At the r²SCAN+rVV10 level, a 4-atom Mn cluster on bare InP(110) (lowest form found, unreacted with the surface) (remark: this method missed its lab check; an atom lies within the surface; rests on an intact structure that is metastable against reacting with the surface; its magnetic state differs between methods) shows a binding energy per atom against free atoms (positive if bound) of 2.95 eV.